Calculated properties

1. Sr₃FeSn₂O₉ [P3̄m1, #164]: DFT-HSE06 theoretical band gap 0.00 eV
2. Sc2SbS [Pnma], (100) surface, 9.9 Å film: PET-MAD-S 1.6 (machine-learned potential) surface energy 1.37 J/m2
3. LaZrGe [P4/nmm, #129], neutral Zr on the La site, 24-atom cell, from the pure elements: SCAN+rVV10 (remark: doubtful: it includes the strain energy of another functional's geometry) formation energy 0.64 eV
4. Sc₂NbB₆ [P6/mmm, #191]: DFT-PBEsol density of states within about 0.4 eV of the Fermi level 0.186 states/eV per atom